DFT results

Crystal	Case	Theory	Remark	Result
Cl on O's site in amorphous InGaZnO4 (cooled at 3 K/ps)	at an O site originally bonded to Ga at 1.84 Å, In at 2.06 Å, In at 2.12 Å	HSE06	a learned potential made the glass; not checked against measurements; one site in one model	O-vacancy filling reaction energy vs. ½Cl2 (q_empty = 0, q_filled = +1, EF at CBM, favorable below zero) -1.24 eV; O-vacancy filling reaction energy vs. ½Cl2 (q_empty = +2, q_filled = +1, EF at CBM, favorable below zero) -1.37 eV
Sm-substituted polar orthorhombic ZrO2 with Sm on 18.8% of cation sites and 4.69% of the O sites vacant to compensate it	zero pressure, single Zr26Sm6O61 SQS realization, uniform (no nucleation or domain walls) switching through the tetragonal phase	HSE06 on r2SCAN+rVV10 geometries	not checked against measurements; the polar phase is strongly distorted; the reversed state isn't stable	energy barrier to attain the tetragonal phase 0.9 meV per formula unit
wurtzite GaN with La on 33.3% of the cation sites	(0001) film at +2% biaxial strain, one quasi-random Ga32La16N48 cell, single domain	r2SCAN	not checked against measurements	second-order elastic constant C11 165 GPa; second-order elastic constant C12 91 GPa; second-order elastic constant C13 87 GPa; second-order elastic constant C33 185 GPa; second-order elastic constant C44 43 GPa
GaAs	fluorine substitutional on arsenic (FAs), charge +1, spin 1/2, about Cs symmetry, nucleus: As with 4 Ga at 2.45 Å, 6.19 Å from the atom with the most spin, mean of 2 alike	PBEsol on HSE06 geometries	this charge is never the stable one; rough, as it's sensitive to the k-mesh	CQ(⁷⁵As) -5.60 MHz